{"formula": "Ir4Sr7O15", "sg": "P2_1", "xc": "r2SCAN", "∂Eg/∂p [meV/GPa]": 9.5, "calculated change in band gap per unit volumetric strain [eV]": -1.13, "calculated direct-gap volume deformation potential aV [eV]": -1.09, "bulk modulus −V(∂P/∂V) [GPa]": 119}